Ba₂Zn₇Al [No. 115] by r2SCAN+D3(BJ) (remark: doubtful: it includes the strain energy of another functional's geometry) => formation energy -0.18 eV atom⁻¹
Co4Ga3Sn [R-3m] by DFT (PBEsol) (remark: without LO-TO splitting) => ω_max(Γ) 236 cm-1